gaseous WO2I2⁻, doublet, anion of: diiododioxotungsten / ωB97X-D3(BJ) / E_ZPE: 0.197 eV / smallest harmonic wavenumber: 60 cm-1 / max. harmonic vib. freq.: 1020 cm-1
gaseous SnCl2(OMe2), name: dichloro(dimethyl ether)tin / ωB97X-D3(BJ) / E_ZPE: 2.305 eV
gaseous SnHI, name: hydridoiodotin / ωB97X-D3(BJ) / E_ZPE: 0.160 eV
gaseous AlEt2Cl⁻, doublet, anion of: chlorodiethylaluminium / ωB97X-D3(BJ) / E_ZPE: 3.534 eV
gaseous Co(SiCl3)(CO)⁺, doublet, rearranged, cation of: carbonyl(trichlorosilyl)cobalt / ωB97X-D3(BJ) / E_ZPE: 0.410 eV / smallest harmonic wavenumber: 52 cm-1 / max. harmonic vib. freq.: 2276 cm-1
gaseous Si(SiH3)Cl3⁺, doublet, cation of: trichloro(silyl)silane / ωB97X-D3(BJ) / E_ZPE: 0.820 eV / smallest harmonic wavenumber: 71 cm-1 / max. harmonic vib. freq.: 2333 cm-1
gaseous Ta(OEt)4, name: tetraethoxotantalum / ωB97X-D3(BJ) / E_ZPE: 7.686 eV
gaseous C2H⁻, singlet, anion of: ethynyl radical / ωB97X-D3(BJ) / E_ZPE: 0.402 eV
gaseous Fe(CO)⁻, quartet, anion of: carbonyliron / ωB97X-D3(BJ) / E_ZPE: 0.180 eV
gaseous NCl⁺, doublet, cation of: nitrogen monochloride / ωB97X-D3(BJ) / E_ZPE: 0.075 eV / harmonic frequency: 1209 cm-1
gaseous NEt2⁺, singlet, rearranged, cation of: diethylaminyl radical / ωB97X-D3(BJ) / E_ZPE: 3.808 eV
gaseous SiEtF2⁺, singlet, cation of: ethyldifluorosilicon / ωB97X-D3(BJ) / E_ZPE: 1.966 eV